DFT results

r²SCAN predicts that a BiAs2P7(011) slab in P21/c, no. 14 has a surface energy of 0.04 J/m².